Task: estimate the r2SCAN result for tetrachlorotitanium in P2/c (remark: doubtful).
Answer: mean electron effective mass 4.13 m_e

Q: What does GLLB-SC give for PbSi9 in I-4 (under +3.6% shear between [110] and [001])?
A: The mean electron effective mass is 0.33 m_e.

Task: estimate the PBE+D3(BJ) result for Mo2SSe3 in P-3m1 (+1.5% biaxial strain in the (0001) plane, other dimensions held).
Answer: mean electron effective mass 0.66 m_e

Task: estimate the LDA result for BiInGa2O6 in P-3m1.
Answer: mean electron effective mass 0.24 m_e

Q: What does LDA give for GaAl5As6 in Pmm2 (remark: doubtful)?
A: The mean electron effective mass is 0.34 m_e.

Task: estimate the GLLB-SC result for HfPtS2Se2 in P3m1 (ε_[1-100] = +2%, uniaxial) (remark: doubtful: the result may have an error that comes from the set-up or the analysis).
Answer: mean electron effective mass 0.56 m_e

Task: estimate the r2SCAN+rVV10 result for BST 50/50 in P4/mmm.
Answer: mean electron effective mass 0.60 m_e

Experiment gives GaP (F-43m) an electron mass of 0.35 m_e (298 K).
Task: estimate the PBEsol+SOC result for zinc-blende GaP in F-43m (remark: doubtful).
Answer: mean electron effective mass 0.31 m_e

Q: What does r2SCAN+rVV10 give for SnO in Cmc21?
A: The mean electron effective mass is 0.29 m_e.

Q: What does PBE give for Cs2SnGeBr6 in P4/m ((100) plane strained biaxially by +1.6%)?
A: The mean electron effective mass is 0.10 m_e.

Task: estimate the PBE result for InAl6Sb7 in R3m.
Answer: mean electron effective mass 0.06 m_e

Experiment gives SnO2 (P42/mnm) an electron mass of 0.3 m_e (density-of-states).
Q: What does PBE+D3(BJ) give for tin(IV) oxide in P63/mmc?
A: The mean electron effective mass is 0.26 m_e.

Task: estimate the rev-vdW-DF2 result for SnGe3S4 in Pm (remark: doubtful).
Answer: mean electron effective mass 0.25 m_e

Task: estimate the PBE+D3(BJ) result for copper aluminum dioxide in R3m (at 4.5 GPa).
Answer: mean electron effective mass 0.45 m_e

Q: What does PBE give for scandium orthoaluminate in I4/mcm?
A: The mean electron effective mass is 1.24 m_e.

Q: What does PW91 give for a 2D sheet of SnGeSSe (uniaxially strained by +2% along a shortest lattice vector)?
A: The mean electron effective mass is 0.16 m_e.

Task: estimate the mBJ result for ScAl3O6 in Cm ((100) plane strained biaxially by +3.6%) (remark: doubtful).
Answer: mean electron effective mass 2.22 m_e

Task: estimate the PBE result for CdZn3Se4 in Pmm2.
Answer: mean electron effective mass 0.08 m_e

Task: estimate the LDA result for TaIrO4 in P21/c (remark: doubtful: the gap is so narrow that the bands may be inverted).
Answer: mean electron effective mass 1.01 m_e

Experimentally, unstrained TiO2 (anatase, I41/amd) has an electron mass of 1 m_e (smallest effective mass, slightly oxygen-deficient).
Task: estimate the GFN1-xTB (tight binding) result for titanium(IV) oxide-II in Pbcn ((010) plane strained biaxially by -1.5%) (remark: doubtful).
Answer: mean electron effective mass 5.34 m_e

Task: estimate the r2SCAN result for CdZn4S5 in R3m.
Answer: mean electron effective mass 0.19 m_e

Task: estimate the PBEsol result for In2Ga3N5 in C2 (uniaxially strained by -3% along [010], zero transverse strain).
Answer: mean electron effective mass 0.09 m_e

Q: What does PBE+D3(BJ) give for W3MoS4Se4 in P3m1 (-3% (0001) biaxial strain, out-of-plane dimension fixed)?
A: The mean electron effective mass is 0.43 m_e.

Q: What does r2SCAN give for BaInAs in P3m1?
A: The mean electron effective mass is 0.45 m_e.

Task: estimate the LDA result for CaMnO2 in I41/amd.
Answer: mean electron effective mass 0.96 m_e

Task: estimate the BLYP result for Al4P3As in R3m (under +4.5% shear between [1-100] and [0001]).
Answer: mean electron effective mass 0.36 m_e

Task: estimate the PBE+D3(BJ) result for AlBNAs in P-6m2.
Answer: mean electron effective mass 0.24 m_e

Task: estimate the PBEsol result for Ga6AlP3As4 in R3m ((0001) plane strained biaxially by +2%).
Answer: mean electron effective mass 0.16 m_e

Q: What does PBEsol give for Na2TaNbO6 in R3 (remark: doubtful: the k-points may have missed a band edge, or a crossing of bands)?
A: The mean electron effective mass is 2.54 m_e.

Q: What does optB88-vdW give for SnPb4SSe4 in C2/m (remark: doubtful)?
A: The mean electron effective mass is 0.13 m_e.

Task: estimate the r2SCAN result for LiAgCl2 in R-3m (uniaxially strained by -3% along [0001], zero transverse strain).
Answer: mean electron effective mass 0.41 m_e

Task: estimate the GLLB-SC result for cadmium diphosphide in I4122 (under +4.5% shear between [110] and [001]).
Answer: mean electron effective mass 0.31 m_e